Calculations on a Ga atom (bonded to 4 O at 1.83 to 1.91 Å) (the lower in coupling of 2 such) in InGaZnO$_4$ in a low-density amorphous state at 5.24 g/cm³ (sample 7, generated by quenching, no defect introduced) with r2SCAN with semicore states (remark: such values missed their lab check; a learned potential made the glass) yield a ⁷¹Ga QCC (C_Q) of -16.6 MHz.